Compound  Symmetry  System  Theory  Remark  Defect formation enthalpy ΔHf [eV]
trigonal Zn3SeTe2  No. 156  neutral Se_Te (site 1 of 2), relative to the pure elements, supercell of 24 atoms  r²SCAN  -  -0.51
rhombohedral ordered Zr0.4Ti0.6N  No. 166  neutral Zr_Ti (site 1 of 2), relative to the pure elements, supercell of 40 atoms  PET-MAD-S 1.6 (machine-learned potential)  -  0.21
hexagonal MoZrS4  No. 187  neutral Zr_Mo, relative to the pure elements, supercell of 24 atoms  PBE+D3(BJ)  -  -1.29
monoclinic Ge3SSeTe  No. 8  neutral Te_i, in-plane strain: -1.5% biaxial, plane: (11-20), cell size: 24 atoms, μi = μi(pure element)  GGA-PBEsol  doubtful: it includes the strain energy of another functional's geometry  1.61
YSc5N6  C2/m  neutral N vacancy (next to 5 Sc and 1 Y), 36-atom cell, from the pure elements  r²SCAN  -  3.88
monoclinic NbTaAsP  No. 8  neutral V_Nb (next to 4 As and 2 P), relative to the pure elements, supercell of 36 atoms  GGA-PBEsol  doubtful  3.70
monoclinic ordered ZnSe0.4Te0.6  No. 8  neutral Te_Se (site 1 of 2), relative to the pure elements, supercell of 30 atoms  GGA-PBEsol  -  0.44
monoclinic GaB6As  No. 5  neutral As_Ga (site 1 of 2), relative to the pure elements, supercell of 32 atoms  PET-OMat-S (machine-learned potential)  -  -0.59
rhombohedral GaAlIn2O6  No. 146  neutral In_Ga, relative to the pure elements, supercell of 40 atoms  PBEsol+D3  doubtful: it includes the strain energy of another functional's geometry  0.54
trigonal Sr3Al3Si2TaO14  No. 150  neutral V_O (next to 1 Al and 1 Ta), relative to the pure elements, supercell of 46 atoms  GGA-PBEsol  -  6.17
orthorhombic ZnMg5O6  No. 38  neutral V_Mg (site 2 of 5), relative to the pure elements, supercell of 48 atoms  SevenNet-l3i5 (machine-learned potential)  -  7.44
hexagonal CaFCl  No. 194  neutral V_Ca, relative to the pure elements, supercell of 24 atoms  SevenNet-l3i5 (machine-learned potential)  -  9.44
rhombohedral Zn3Mg2S4Se  No. 160  neutral V_Zn (site 3 of 3), relative to the pure elements, supercell of 40 atoms  PET-OMat-S (machine-learned potential)  -  3.68
monoclinic Sn2GeSiO8  No. 5  neutral Si_Sn, relative to the pure elements, supercell of 24 atoms  PBE+D3(BJ)  doubtful: it includes the strain energy of another functional's geometry  -3.73
Nb3Cl8  P-3m1  neutral Cl vacancy (site 4 of 4), 44-atom cell, Cl-rich  GGA-PBE  doubtful: it includes the strain energy of another functional's geometry  3.75
AlSb  -  neutral V_Al, supercell of 54 atoms, under antimony-rich conditions  PET-OMat-S (machine-learned potential)  -  2.08